crystal & system & functional & remark & theoretical change in the gap between the host-like VBM and CBM on doping [eV] \\
\hline
GaP (F-43m) with Zn replacing 1.56% of the Ga atoms (3.9×10²⁰ cm⁻³) & periodic charge-neutral doping, pristine r2SCAN lattice constants, SOC not included & DFT (r2SCAN) & the same calculation in HSE06 missed its lab check & -0.026 \\